{"compound": "Nb₅S₄", "space_group": "I4/m", "method": "r²SCAN", "electrons per atom (filled shells, Nb 4d)": 4.3, "band centre from the Fermi level (filled shells, Nb 4d) [eV]": -3.14, "electrons per atom (filled shells, S 3p)": 4.3, "band centre from the Fermi level (filled shells, S 3p) [eV]": -5.70}
{"compound": "LaIrIn₅", "space_group": "P4/mmm", "method": "r²SCAN", "electrons per atom (filled shells, La 5d)": 2.5, "band centre from the Fermi level (filled shells, La 5d) [eV]": -2.42, "electrons per atom (filled shells, La 4f)": 0.2, "band centre from the Fermi level (filled shells, La 4f) [eV]": -1.26, "electrons per atom (filled shells, Ir 5d)": 8.1, "band centre from the Fermi level (filled shells, Ir 5d) [eV]": -2.60}
{"compound": "ordered La₃PTe₀.₅Se₁.₅", "space_group": "C2/m", "method": "r2SCAN+rVV10", "electrons per atom (filled shells, La 5d)": 2.1, "electrons per atom (filled shells, La 4f)": 0.2, "band centre from the Fermi level (filled shells, La 4f) [eV]": -2.42, "electrons per atom (filled shells, P 3p)": 3.8, "band centre from the Fermi level (filled shells, P 3p) [eV]": -2.74, "electrons per atom (filled shells, Te 5s)": 1.5}
{"compound": "La₆SbAs₂Se₃", "space_group": "C2/m", "method": "r2SCAN+rVV10", "electrons per atom (filled shells, La 5d)": 2.0, "electrons per atom (filled shells, La 4f)": 0.2, "band centre from the Fermi level (filled shells, La 4f) [eV]": -2.27, "electrons per atom (filled shells, Sb 5s)": 1.4, "band centre from the Fermi level (filled shells, Sb 5s) [eV]": -9.25, "electrons per atom (filled shells, Sb 5p)": 3.6}
{"compound": "Sr₂Pt₃InSi₄", "space_group": "P-4m2", "method": "r²SCAN", "electrons per atom (filled shells, Si 3p)": 3.0, "band centre from the Fermi level (filled shells, Si 3p) [eV]": -3.49}
{"compound": "C5H6ClN3O2", "space_group": "P-1", "method": "r2SCAN+rVV10", "electrons per atom (filled shells, N 2p)": 2.9, "band centre from the valence band top (filled shells, N 2p) [eV]": -5.32, "electrons per atom (filled shells, Cl 3p)": 4.9, "band centre from the valence band top (filled shells, Cl 3p) [eV]": -3.59}
{"compound": "ScPd₃", "space_group": "P6₃/mmc", "method": "r²SCAN", "electrons per atom (filled shells, Sc 3d)": 1.7, "band centre from the Fermi level (filled shells, Sc 3d) [eV]": -2.61, "electrons per atom (filled shells, Pd 4d)": 9.4, "band centre from the Fermi level (filled shells, Pd 4d) [eV]": -2.76}
{"compound": "TiIrZn₂", "space_group": "Pmmn", "method": "r²SCAN", "electrons per atom (filled shells, Ti 3d)": 3.1, "band centre from the Fermi level (filled shells, Ti 3d) [eV]": -2.25, "electrons per atom (filled shells, Ir 5d)": 8.3, "band centre from the Fermi level (filled shells, Ir 5d) [eV]": -3.10, "electrons per atom (filled shells, Zn 3d)": 9.9, "band centre from the Fermi level (filled shells, Zn 3d) [eV]": -7.59}
{"compound": "Ti₃C", "space_group": "Immm", "method": "r²SCAN", "electrons per atom (filled shells, Ti 3d)": 2.8, "band centre from the Fermi level (filled shells, Ti 3d) [eV]": -1.54, "electrons per atom (filled shells, C 2p)": 3.4, "band centre from the Fermi level (filled shells, C 2p) [eV]": -3.55}
{"compound": "C4H10AuO2PSe2", "space_group": "Iba2", "method": "r2SCAN+rVV10", "electrons per atom (filled shells, P 3p)": 1.5, "band centre from the valence band top (filled shells, P 3p) [eV]": -6.66, "electrons per atom (filled shells, O 2p)": 4.4, "band centre from the valence band top (filled shells, O 2p) [eV]": -6.03, "electrons per atom (filled shells, Se 4p)": 4.5, "band centre from the valence band top (filled shells, Se 4p) [eV]": -3.10}
{"compound": "ScZr₃In₄", "space_group": "P4/mmm", "method": "r²SCAN", "electrons per atom (filled shells, Sc 3d)": 1.9, "band centre from the Fermi level (filled shells, Sc 3d) [eV]": -1.38, "electrons per atom (filled shells, Zr 4d)": 3.1, "band centre from the Fermi level (filled shells, Zr 4d) [eV]": -1.58, "electrons per atom (filled shells, In 5s)": 1.1, "band centre from the Fermi level (filled shells, In 5s) [eV]": -6.10}
{"compound": "MoSAt", "space_group": "F-43m", "method": "r2SCAN+rVV10", "electrons per atom (filled shells, Mo 4d)": 5.2, "band centre from the valence band top (filled shells, Mo 4d) [eV]": -2.69, "electrons per atom (filled shells, S 3p)": 4.3, "band centre from the valence band top (filled shells, S 3p) [eV]": -3.99, "electrons per atom (filled shells, At 6p)": 5.1, "band centre from the valence band top (filled shells, At 6p) [eV]": -3.17}
{"compound": "C₁₅H₁₆F₃NO₄", "space_group": "P-1", "method": "r2SCAN+rVV10", "electrons per atom (filled shells, C 2p)": 2.6, "band centre from the valence band top (filled shells, C 2p) [eV]": -5.40, "electrons per atom (filled shells, H 1s)": 0.7, "band centre from the valence band top (filled shells, H 1s) [eV]": -5.66, "electrons per atom (filled shells, O 2p)": 4.5, "band centre from the valence band top (filled shells, O 2p) [eV]": -4.09}
{"compound": "K₂Na₂HgAs₂", "space_group": "R-3m", "method": "r2SCAN+rVV10", "electrons per atom (filled shells, As 4p)": 4.6, "band centre from the valence band top (filled shells, As 4p) [eV]": -1.03}
{"compound": "La₃Rh₂Sn₄", "space_group": "C2/m", "method": "r²SCAN", "electrons per atom (filled shells, La 5d)": 2.1, "band centre from the Fermi level (filled shells, La 5d) [eV]": -2.08, "electrons per atom (filled shells, La 4f)": 0.2, "band centre from the Fermi level (filled shells, La 4f) [eV]": -1.53, "electrons per atom (filled shells, Rh 4d)": 8.4, "band centre from the Fermi level (filled shells, Rh 4d) [eV]": -2.36}
{"compound": "Ba₂ScPaS₆", "space_group": "P2₁/c", "method": "r2SCAN+rVV10", "electrons per atom (filled shells, S 3p)": 4.8, "band centre from the valence band top (filled shells, S 3p) [eV]": -1.62}
{"compound": "LiPdPb", "space_group": "P6₃/mmc", "method": "r²SCAN", "electrons per atom (filled shells, Pd 4d)": 9.4, "band centre from the Fermi level (filled shells, Pd 4d) [eV]": -3.01, "electrons per atom (filled shells, Pb 6s)": 1.6, "band centre from the Fermi level (filled shells, Pb 6s) [eV]": -8.89, "electrons per atom (filled shells, Pb 6p)": 2.8, "band centre from the Fermi level (filled shells, Pb 6p) [eV]": -2.76}
{"compound": "ordered Cs₁.₅K₀.₅CuAs", "space_group": "Pm", "method": "r2SCAN+rVV10", "electrons per atom (filled shells, As 4s)": 1.7, "band centre from the valence band top (filled shells, As 4s) [eV]": -9.89, "electrons per atom (filled shells, As 4p)": 4.6, "band centre from the valence band top (filled shells, As 4p) [eV]": -1.63}
{"compound": "RbPtIrO₆", "space_group": "P312", "method": "r²SCAN", "electrons per atom (filled shells, O 2p)": 4.8, "band centre from the valence band top (filled shells, O 2p) [eV]": -3.79}
{"compound": "Pr₂Co₁₂P₇", "space_group": "P-6", "method": "r²SCAN", "electrons per atom (filled shells, Pr 5d)": 2.7, "band centre from the Fermi level (filled shells, Pr 5d) [eV]": -3.40, "electrons per atom (filled shells, Co 3d)": 7.9, "band centre from the Fermi level (filled shells, Co 3d) [eV]": -2.25, "electrons per atom (filled shells, P 3p)": 3.7, "band centre from the Fermi level (filled shells, P 3p) [eV]": -5.22}
{"compound": "C₁₀H₁₆Cl₆", "space_group": "C2/c", "method": "r2SCAN+rVV10", "electrons per atom (filled shells, C 2p)": 3.1, "electrons per atom (filled shells, H 1s)": 0.7, "band centre from the valence band top (filled shells, H 1s) [eV]": -4.24, "electrons per atom (filled shells, Cl 3p)": 5.2, "band centre from the valence band top (filled shells, Cl 3p) [eV]": -1.48}
{"compound": "Li₂TcI₆", "space_group": "R-3", "method": "r2SCAN+rVV10", "electrons per atom (filled shells, Tc 4d)": 5.7, "band centre from the valence band top (filled shells, Tc 4d) [eV]": -2.84, "electrons per atom (filled shells, I 5p)": 5.3, "band centre from the valence band top (filled shells, I 5p) [eV]": -1.79}
{"compound": "Cs₂RbAgCl₄", "space_group": "Cmcm", "method": "r2SCAN+rVV10", "electrons per atom (filled shells, Cs 5p)": 6.0, "band centre from the valence band top (filled shells, Cs 5p) [eV]": -6.49, "electrons per atom (filled shells, Rb 4p)": 6.0, "band centre from the valence band top (filled shells, Rb 4p) [eV]": -9.32, "electrons per atom (filled shells, Ag 4d)": 9.9, "band centre from the valence band top (filled shells, Ag 4d) [eV]": -1.59}
{"compound": "Ca₃Ir₂B", "space_group": "C2/c", "method": "r²SCAN", "electrons per atom (filled shells, Ir 5d)": 8.4, "band centre from the Fermi level (filled shells, Ir 5d) [eV]": -2.52, "electrons per atom (filled shells, B 2p)": 2.6, "band centre from the Fermi level (filled shells, B 2p) [eV]": -3.39}
{"compound": "Sc₃RuAl₂", "space_group": "P4/mmm", "method": "r²SCAN", "electrons per atom (filled shells, Sc 3d)": 1.9, "band centre from the Fermi level (filled shells, Sc 3d) [eV]": -1.83, "electrons per atom (filled shells, Ru 4d)": 7.4, "band centre from the Fermi level (filled shells, Ru 4d) [eV]": -2.12, "electrons per atom (filled shells, Al 3p)": 2.4, "band centre from the Fermi level (filled shells, Al 3p) [eV]": -2.38}
{"compound": "NaNpSnBr₆", "space_group": "P-31c", "method": "r2SCAN+U", "electrons per atom (filled shells, Np 6d)": 1.7, "electrons per atom (filled shells, Np 5f)": 4.2, "band centre from the valence band top (filled shells, Np 5f) [eV]": -0.56, "electrons per atom (filled shells, Sn 5s)": 2.0, "band centre from the valence band top (filled shells, Sn 5s) [eV]": -5.54, "electrons per atom (filled shells, Sn 5p)": 1.3}
{"compound": "V3Ni6Ga", "space_group": "P21/m", "method": "r²SCAN", "electrons per atom (filled shells, V 3d)": 4.0, "band centre from the Fermi level (filled shells, V 3d) [eV]": -2.14, "electrons per atom (filled shells, Ni 3d)": 8.8, "band centre from the Fermi level (filled shells, Ni 3d) [eV]": -2.31, "electrons per atom (filled shells, Ga 4s)": 1.2, "band centre from the Fermi level (filled shells, Ga 4s) [eV]": -7.54}
{"compound": "K₃TlMn₂Cl₉", "space_group": "P-3m1", "method": "r2SCAN+U+rVV10", "electrons per atom (filled shells, K 3p)": 6.0, "band centre from the Fermi level (filled shells, K 3p) [eV]": -13.12, "electrons per atom (filled shells, Tl 6s)": 1.5, "band centre from the Fermi level (filled shells, Tl 6s) [eV]": -4.26, "electrons per atom (filled shells, Tl 6p)": 1.1, "electrons per atom (filled shells, Mn 3d)": 5.2}
{"compound": "Sc₂Co₅AlB₂", "space_group": "P4/mbm", "method": "r²SCAN", "electrons per atom (filled shells, B 2p)": 2.7, "band centre from the Fermi level (filled shells, B 2p) [eV]": -4.02}
{"compound": "Pb₄TeBr₆", "space_group": "Cm", "method": "r2SCAN+rVV10", "electrons per atom (filled shells, Pb 6s)": 2.0, "band centre from the valence band top (filled shells, Pb 6s) [eV]": -7.19, "electrons per atom (filled shells, Pb 6p)": 1.5, "electrons per atom (filled shells, Te 5s)": 1.8, "band centre from the valence band top (filled shells, Te 5s) [eV]": -9.71, "electrons per atom (filled shells, Te 5p)": 4.4}
{"compound": "CsRbGa2H8", "space_group": "R-3m", "method": "r²SCAN", "electrons per atom (filled shells, Ga 4p)": 2.2, "band centre from the valence band top (filled shells, Ga 4p) [eV]": -0.55, "electrons per atom (filled shells, H 1s)": 1.2, "band centre from the valence band top (filled shells, H 1s) [eV]": -1.30}
{"compound": "Co₂VGe", "space_group": "P6₃/mmc", "method": "r²SCAN", "electrons per atom (filled shells, Ge 4p)": 3.2, "band centre from the Fermi level (filled shells, Ge 4p) [eV]": -4.33}